monoclinic Sc5HfAs6 (C2/m) by DFT-r2SCAN -> mean Bader effective charge QB of Sc 1.66 e, mean Bader effective charge QB of Hf 1.85 e, mean Bader effective charge QB of As -1.69 e